Simulation summary

* Zn4B6O12Se [#217], holes in the valence band: HSE06 + SOC Seebeck coefficient at 600 K (doping 1e+18 per cm³) 819 μV/K, Seebeck coefficient at 600 K (doping 1e+19 per cm³) 621 μV/K, Seebeck coefficient at 600 K (doping 1e+20 per cm³) 423 μV/K, Seebeck coefficient at 600 K (doping 1e+21 per cm³) 228 μV/K
* SrIn2N2 [#194], holes in the valence band: r2SCAN + SOC (remark: The undoped crystal's own electrons and holes change the coefficient by 10 μV/K or more up to 10¹⁹ per cm³ at 900 K, and the second set's often at heavier doping and lower temperature too. Those values hang on the gap, and on giving electrons and holes the same relaxation time. r2SCAN usually makes a gap too narrow. HSE06 gives these bands a gap of 1.12 eV) Seebeck coefficient at 600 K (doping 1e+21 per cm³) 69 μV/K
* Sb4SiTe7 [P-3m1], electrons: r2SCAN + SOC (remark: The undoped crystal's own electrons and holes change the coefficient by 10 μV/K or more up to 10¹⁹ per cm³ at 300 K, up to 10¹⁹ at 600 K and up to 10²⁰ at 900 K, and the second set's often at heavier doping and lower temperature too. Those values, of which some even have their sign reversed, hang on the gap, and on giving electrons and holes the same relaxation time. r2SCAN usually makes a gap too narrow. HSE06 gives these bands a gap of 0.08 eV) Seebeck coefficient at 600 K (doping 1e+18 per cm³) 73 μV/K, Seebeck coefficient at 600 K (doping 1e+19 per cm³) -11 μV/K, Seebeck coefficient at 600 K (doping 1e+20 per cm³) -133 μV/K
* Y3WB7 [#63], holes in the valence band: r2SCAN + SOC (remark: The undoped crystal's own electrons and holes change the coefficient by 10 μV/K or more up to 10²¹ per cm³ at 300 K, up to 10²¹ at 600 K and up to 10²¹ at 900 K, and the second set's often at heavier doping and lower temperature too. Those values, of which some even have their sign reversed, hang on the overlap, and on giving electrons and holes the same relaxation time. r2SCAN can close a real gap. HSE06 gives these bands no gap) Seebeck coefficient at 600 K (doping 1e+19 per cm³) -7 μV/K, Seebeck coefficient at 600 K (doping 1e+20 per cm³) -2 μV/K
* AgCuIn2Se4 [#121], holes in the valence band: HSE06 + SOC Seebeck coefficient at 600 K (doping 1e+18 per cm³) 592 μV/K, Seebeck coefficient at 600 K (doping 1e+19 per cm³) 411 μV/K, Seebeck coefficient at 600 K (doping 1e+20 per cm³) 228 μV/K, Seebeck coefficient at 600 K (doping 1e+21 per cm³) 101 μV/K
* Cs3PtH5 [#127], holes in the valence band: r2SCAN + SOC Seebeck coefficient at 600 K (doping 1e+21 per cm³) 56 μV/K
* Lu3BC3 [#63], holes in the valence band: r2SCAN + SOC (remark: The undoped crystal's own electrons and holes change the coefficient by 10 μV/K or more up to 10²¹ per cm³ at 300 K, up to 10²¹ at 600 K and up to 10²¹ at 900 K, and the second set's often at heavier doping and lower temperature too. Those values, of which some even have their sign reversed, hang on the overlap, and on giving electrons and holes the same relaxation time. r2SCAN can close a real gap) Seebeck coefficient at 600 K (doping 1e+20 per cm³) -5 μV/K
* enstatite (magnesium metasilicate), holes in the valence band: hybrid DFT (HSE06) (remark: The holes are so heavy that they may hop rather than move in bands, which the calculation assumes) Seebeck coefficient at 600 K (doping 1e+18 per cm³) 773 μV/K, Seebeck coefficient at 600 K (doping 1e+19 per cm³) 574 μV/K, Seebeck coefficient at 600 K (doping 1e+20 per cm³) 376 μV/K, Seebeck coefficient at 600 K (doping 1e+21 per cm³) 175 μV/K